First-principles data

Compound & Case & Method & Remark & Result \\
\hline
gaseous HfBr(NMe2)2 & name: bromobis(dimethylamido)hafnium & PBE0-D3(BJ)//ωB97X-D3(BJ) & not checked against measurements & ionisation energy (vertical) 6.14 eV; AIE 5.95 eV; electron affinity (vertical) 0.31 eV; adiabatic electron affinity Eea 0.39 eV; vertical electron detachment energy of the anion 0.55 eV \\
gaseous InCl2Br & name: bromodichloroindium & ωB97M-V//ωB97X-D3(BJ) & not checked against measurements & ionisation energy (vertical) 11.12 eV; AIE 10.59 eV; electron affinity (vertical) 1.12 eV; adiabatic electron affinity Eea 2.43 eV; vertical electron detachment energy of the anion 3.44 eV \\
gaseous Co(NO) & name: nitrosylcobalt & r2SCAN-D4//ωB97X-D3(BJ) & a ground state's spin is unsure; lacks the spin-orbit correction; a species has a lower electronic state than the one used; not a one-electron transition, so may not be a spectrum's first strong band & ionisation energy (vertical) 7.53 eV \\
gaseous OtBu & name: tert-butoxyl radical & CCSD(T)//ωB97X-D3(BJ) & not checked against measurements & ionisation energy (vertical) 9.89 eV; adiabatic IE with rearrangement upon ionization 5.92 eV; electron affinity (vertical) 1.65 eV; vertical electron detachment energy of the anion 2.03 eV \\